Computed values

Calculations on KH₂S₄ (space group P1) with HSE yield a theoretical smallest valence-to-conduction band separation at the same k-point of 2.73 eV and a theoretical band gap with SOC of 2.64 eV.
With r²SCAN, we obtain for Al2(HPO3)3 (space group P63/m) an electronic band gap at the r2SCAN level without SOC of 7.27 eV.
Calculations on Li₂NiSnO₄ (space group I4̄m2) with r2SCAN+U yield a me* (∥ ab) of 0.40 mₑ and an electron effective mass along c of 0.53 mₑ.
With r²SCAN, we obtain for MoNiPd4 (space group P2/m) an ε2^inter(0.5 eV) of 132, an ε2^inter(0.75 eV) of 93, an ε2^inter(1 eV) of 62, an ε2^inter(1.25 eV) of 48, an ε2^inter(1.5 eV) of 43 and an ε2^inter(2 eV) of 31.
Calculations on AuGeTe (space group P1) with r2SCAN+rVV10 yield a volume of 26.7 Å³ per atom.
With r2SCAN+rVV10, we obtain for C₁₆H₁₈ClNO₂ (space group P2₁) an electron effective mass for density of states calculations of 5.5 mₑ, a NC (300 K) of 3.3e+20 per cm³, an energy difference between the first and second conduction bands of 0.00 eV, a hole density-of-states effective mass of 18 mₑ, an effective density of states at the valence band edge at 300 K of 2e+21 per cm³ and an energy separation ΔE to the next valence band of 0.00 eV.
Calculations on NaBiZnTe₃ (space group P2₁/m) with r2SCAN+rVV10 yield a theoretical lowest direct energy gap with spin–orbit effects of 0.97 eV.
With r2SCAN+rVV10, we obtain for Cs4CdSb2 (space group R-3m) an average partial charge on cesium by Bader partitioning of 0.70 e, an average partial charge on cadmium by Bader partitioning of -0.16 e and an average partial charge on antimony by Bader partitioning of -1.32 e.
With r²SCAN, we obtain for HfMnAu₄ (space group P4/mmm) a Hf 5d projected DOS at the Fermi level (states/eV per Hf atom) of 0.80, a Mn 3d projected DOS at the Fermi level (states/eV per Mn atom) of 0.16 and an Au 5d projected DOS at the Fermi level (states/eV per Au atom) of 0.057.
Calculations on ScCo4Sn6 (space group I-42m) with r²SCAN yield a magnitude of the Co spin magnetic moment with spin-orbit coupling of 0.39 Bohr magnetons and a net spin moment μS from a spin-orbit calculation of 1.47 μB per formula unit.
Calculations on LaNdOs2P2O2 (space group P4mm) with r²SCAN yield an electronic density of states N(EF) with SO coupling of 0.17 per eV per atom.
With r2SCAN+rVV10 shifted to the HSE06 gap, we obtain for C₁₂H₁₂Cu₂N₂O₁₀ (space group P1̄) a n (λ = 589 nm, E at 57° to a) of 1.57, an index of refraction at 589 nm for light polarized 15° from the c-axis of 2.13 and a n (λ = 589 nm, E at 34° to a) of 2.48.
Calculations on LaRhAuGe₂ (space group P4/nmm) with r²SCAN yield a width of the energy range where the principal components of Re ε differ in sign of 0.00 eV and a mean imaginary part of the interband dielectric function from 800 to 2500 nm of 30.
With r²SCAN, we obtain for Hf3Zr3FeGa2 (space group P-62m) an E_form of -0.35 eV/atom.
Calculations on V₄SiC₂ (space group Cmcm) with r²SCAN yield a ρλ along the worst axis of 19.7 ×10⁻¹⁶ Ω m².
With r2SCAN+rVV10, we obtain for Li₂NpPuBr₈ (space group P1̄) a hole mass 6° off the c-axis of 7.3 mₑ and an effective mass of holes at an angle of 13° to [110] of 14 mₑ.
Calculations on Ca2RuRhSi2 (space group P-4m2) with r²SCAN yield a Rh–Si nearest-neighbor distance of 2.41 Å, a Ru–Si nearest-neighbor distance of 2.41 Å and a Ca–Ru nearest-neighbor distance of 3.04 Å.
With r²SCAN, we obtain for Sr₂Au₅Ga₃ (space group Ibam) an average partial charge on strontium by Bader partitioning of 1.47 e, an average partial charge on gold by Bader partitioning of -0.84 e and an average partial charge on gallium by Bader partitioning of 0.43 e.
Calculations on Y₂Cu₃ZnGe₄ (space group P4̄m2) with r²SCAN yield an E_form of -0.50 eV/atom.
With r2SCAN+rVV10, we obtain for K₂GaAsI₆ (space group R3) a size of the As NMR quadrupolar coupling CQ of 1.63 MHz and a maximum arsenic nuclear quadrupole resonance (NQR) frequency of 0.815 MHz.
Calculations on AuAs₃ (space group Pmm2) with r²SCAN yield an Au 5d projected DOS at the Fermi level (states/eV per Au atom) of 0.14, an As 4s projected DOS at the Fermi level (states/eV per As atom) of 0.032 and an As 4p projected DOS at the Fermi level (states/eV per As atom) of 0.30.
Calculations on La₄CuAu₂Sb₈ (space group I4̄2m) with r2SCAN+rVV10 yield an optical reflectivity R at 450 nm of 48 %, an optical reflectivity R at 550 nm of 47 %, an optical reflectivity R at 633 nm of 43 % and an optical reflectivity R at 650 nm of 42 %.
Calculations on Ti₂Ga₂Al (space group P4/m) with r²SCAN yield a per-atom electron population of the occupied Ti(3d) states of 3.0, a DOS-weighted average of E − EF over occupied Ti 3d states of -1.55 eV, a per-atom electron population of the occupied Ga(4s) states of 1.1, a DOS-weighted average of E − EF over occupied Ga 4s states of -6.91 eV, a per-atom electron population of the occupied Ga(4p) states of 2.3 and a DOS-weighted average of E − EF over occupied Ga 4p states of -3.44 eV.
With r2SCAN+rVV10 shifted to the HSE06 gap, we obtain for Sr₂ZnBiSb (space group Cmc2₁) a theoretical absorption edge offset above Eg of 0.08 eV, a direct absorption onset at α = 10 μm⁻¹ of 1.95 eV, a linear absorption coefficient (direct transitions, 589 nm) of 14 per μm and a limiting efficiency of a 0.5-micrometre-thick solar cell based on the direct absorption spectrum of 21.4 %.